Calculated properties

compound	system	method	remark	energy of the transition state relative to the neutral passivated site alone and a hole at the valence edge of Si [eV]	energy of the final state relative to the neutral passivated site alone and a hole at the valence edge of Si [eV]
near-interface Si dangling bond (back bonds: 2 Si, 1 O) in SiO2 on Si(001)	1.2 Å into the Si from interface 1, total charge +1, reaction: Si-H → bare Si + H in a nearby bond	HISS	one path at one site in one model; the same calculation in HSE06 missed its lab check	2.54	1.95